At the DFT-LDA level, an isolated sheet of CdZnCl4 (C2/m) (2 layers thick) shows a valence band maximum below the vacuum level of 8.1 eV.
According to rev-vdW-DF2, an isolated sheet of 2H-WSSe (P63mc) (2 layers thick) (remark: doubtful) has a valence band maximum below the vacuum level of 4.4 eV.